Simulation summary

Calculations on the gas-phase reaction of RhCl3 with CH3CH(CH3)OH to form Rh(CH3CH(CH3)O)Cl2 by proton transfer and HCl elimination with ωB97X-D3(BJ) (remark: a ground state's spin is unsure) yield a d(Rh-Cl) for the reacting bond of reactant 1 of 2.16 Å, a Mayer bond order (MBO) of the reactive Rh–Cl bond in the first reactant of 1.09 and a net charge on the Rh atom in reactant 1 by Hirshfeld partitioning of 0.47 e.